Q: What does r2SCAN give for Li₂Mg₃Ir₂Al [#115]?
A: The interband ε2 (0.5 eV) is 62, the interband ε2 (0.75 eV) is 32, the interband ε2 (1 eV) is 37, the interband ε2 (1.25 eV) is 28, the interband ε2 (1.5 eV) is 20 and the interband ε2 (2 eV) is 14.

Task: estimate the r2SCAN result for CaLaRhPd [#38].
Answer: interband ε2 (3 eV) 12 and interband ε2 (5 eV) 6.0